1. H<sub>2</sub>CdO<sub>2</sub> (space group Cm), gallium substitutional on cadmium, 1 in every 6 substituted: r2SCAN+D3(BJ)-ATM (remark: doubtful: it includes the strain energy of another functional's geometry) substitution energy E<sub>sub</sub> -0.10 eV
2. high-pressure clinoenstatite (magnesium metasilicate) (space group C2/c), carbon substitutional on silicon, 1 in every 8 substituted: DFT-PBEsol substitution energy E<sub>sub</sub> 5.74 eV
3. Cd<sub>3</sub>ZnS<sub>3</sub>Se (space group Amm2), gold substitutional on cadmium (next to 2 S and 2 Se), 1 in every 12 substituted: hybrid DFT (HSE06) calculated width of the largest electronic gap close to E<sub>F</sub> 0.871 eV, calculated occupied-unoccupied gap 0.433 eV, net spin magnetisation per cell 1 μB, largest single-site spin moment (m<sub>max</sub>) 0.246 μB
4. InGa<sub>6</sub>As<sub>7</sub> (space group R3): DFT (r2SCAN) calculated width of the largest electronic gap close to E<sub>F</sub> 0.760 eV, calculated occupied-unoccupied gap 0.760 eV
5. Ag<sub>2</sub>Sn<sub>3</sub>Se<sub>8</sub> (space group C2/m), (110) face, 13.0 Å thick film: hybrid DFT (HSE06) ionization potential 5.76 eV
6. Y<sub>8</sub>Ge<sub>5</sub>Te (space group I-4), bismuth substitutional on germanium (site 1 of 2), 1 in every 10 substituted: DFT-PBEsol near-Fermi-level density of states (DOS, window half-width ≈ 0.4 eV) 0.706 states/eV per atom
7. GaAl<sub>3</sub>As<sub>2</sub>Sb<sub>2</sub> (space group P-4m2): DFT (r2SCAN) unit cell dimension a 4.192 Å, c 11.78 Å
8. ordered In<sub>0.75</sub>Ga<sub>0.25</sub>P (space group I-42m), (100) face, 11.5 Å thick film: DFT (r2SCAN) EA 4.02 eV
9. Au<sub>5</sub>Cu<sub>4</sub>Ge (space group P4/mmm), (110) face, 4.4 Å thick film: PET-OMat-S (machine-learned potential) surface energy γ 0.85 J/m^2
10. Sc<sub>2</sub>MnTiO<sub>6</sub> (space group R3), vanadium substitutional on titanium, 1 in every 4 substituted: DFT-PBEsol net spin magnetisation per cell 21 μB, largest single-site spin moment (m<sub>max</sub>) 4.009 μB
11. TiV<sub>2</sub>Ir (space group Ama2), (110) face, 5.9 Å thick film: DFT (r2SCAN) near-Fermi-level density of states (DOS, window half-width ≈ 0.2 eV) 1.201 states/eV per atom
12. Cr<sub>2</sub>Ti<sub>3</sub>NbN<sub>6</sub> (space group P3m1), molybdenum substitutional on niobium, 1 in every 4 substituted: DFT (r2SCAN) unit cell dimension a 3.001 Å, c 14.62 Å, average nearest-neighbor distance at the 6-coordinate dopant site 2.215 Å, change in cell volume per atom -0.175 %
13. RuOsTe<sub>4</sub> (space group P2/m): hybrid DFT (HSE06) calculated lowest direct bandgap 1.563 eV
14. Nb<sub>2</sub>Ir<sub>2</sub>In (space group P4/mbm): DFT-PBEsol elastic stiffness c33 392.0 GPa, elastic stiffness c44 92.01 GPa, Poisson's ratio (Voigt–Reuss–Hill average) 0.350, polycrystalline P-wave velocity 4.865 km/s, aggregate shear-wave velocity V<sub>S</sub> 2.338 km/s, elastic-constant Debye temperature T<sub>D</sub> 303.5 K
15. Sr<sub>2</sub>SbBr, film with its surfaces parallel to the (001) planes, ~10 Å thick ({100} of the parent cubic lattice), outermost Sb replaced by As: hybrid DFT (HSE06) ionization potential 3.81 eV
16. Ba<sub>3</sub>Sr<sub>3</sub>S<sub>2</sub>Te<sub>2</sub>Se<sub>2</sub> (space group P2/m): rev-vdW-DF2 calculated bandgap energy 1.69 eV
17. Mg<sub>3</sub>Zn<sub>3</sub>S<sub>5</sub>Se (space group P1): SOGGA11-X calculated bandgap energy 5.63 eV
18. Cu2InBS4 (space group I-4), As substituting for S, 1 in 20: r2SCAN+rVV10 calculated width of the largest electronic gap close to E<sub>F</sub> 1.168 eV, calculated occupied-unoccupied gap 0.055 eV
19. Sr2HfZrO6 (space group Fm-3m): DFT-PBEsol maximum zone-centre phonon frequency ω<sub>max</sub> of the modelled cell 863.1 cm-1
20. Al2Co2Ni2CuAg (space group Cmmm): MACE-MPA-0 (machine-learned potential) mixing enthalpy with respect to Pmmm AlCoNiCu and Pmmm AlCoNiAg 6.691 meV atom⁻¹
21. Ti<sub>12</sub>NiAl<sub>3</sub> (space group P4/mmm), cadmium substitutional on aluminum (site 2 of 2), 1 in every 6 substituted: PET-MAD-S 1.6 (machine-learned potential) substitution energy E<sub>sub</sub> 1.25 eV
22. ZnSnAsSb (space group I2<sub>1</sub>2<sub>1</sub>2<sub>1</sub>), aluminum substitutional on tin, 1 in every 8 substituted: r2SCAN+D3(BJ) calculated occupied-unoccupied gap 0.000 eV
23. InSbS (space group C2/m), 2D sheet, 2-layer stack: mTASK (remark: doubtful) conduction-band effective mass 0.38 mₑ
24. HfZrCN (space group I-4m2), (100) face, 4.6 Å thick film: r2SCAN+SOC (remark: doubtful: it includes the strain energy of another functional's geometry) surface energy γ 1.80 J/m^2
25. Ba<sub>4</sub>SnF<sub>10</sub> (space group I4/m): DFT-PBEsol wavenumber of the lowest-lying optical phonon at the Brillouin zone centre (negative if imaginary) -52.29 cm-1
26. Cs<sub>2</sub>AuSb (space group Cmcm), arsenic substitutional on antimony, 1 in every 8 substituted: hybrid DFT (HSE06) calculated width of the largest electronic gap close to E<sub>F</sub> 1.673 eV, calculated occupied-unoccupied gap 1.673 eV
27. AlPSSe<sub>3</sub> (space group P1), antimony substitutional on sulfur, 1 in every 8 substituted: DFT-PBEsol net spin magnetisation per cell 1 μB, largest single-site spin moment (m<sub>max</sub>) 0.253 μB
28. Fe<sub>6</sub>Co (space group I4/mmm), (101) face, 8.3 Å thick film: DFT-PBEsol magnetic moment per atom 2.47 Bohr magnetons per atom
29. ordered Hf<sub>1.5</sub>Ti<sub>0.5</sub>Pd (space group P4mm), neutral palladium vacancy (8-fold site), 24-atom supercell, referenced to the pure elements: DFT (r2SCAN) defect formation enthalpy ΔH<sub>f</sub> 2.49 eV
30. perovskite YGaO<sub>3</sub> (space group Pnma): DFT-PBEsol volume per atom 10.9 A^3/atom
31. FeNi<sub>2</sub>S<sub>4</sub> (space group I4<sub>1</sub>/amd), manganese substitutional on nickel, 1 in every 8 substituted: DFT (r2SCAN) (remark: doubtful: it includes the strain energy of another functional's geometry) substitution energy E<sub>sub</sub> -1.52 eV
32. CaMgTe<sub>2</sub>O<sub>8</sub> (space group P-3m1): DFT (r2SCAN) formation energy -1.71 eV/atom